Calculated properties

At the MS-B86bl level, Pd<sub>5</sub>Se (space group P-1) shows a computed E<sub>g</sub> of 0.00 eV. According to DFT (LDA), the (100) surface of BaCuCrAs2 (space group I-4m2) (8.1 Å thick film) (remark: doubtful: it includes the strain energy of another functional's geometry) has a surface energy of 1.01 J/m^2.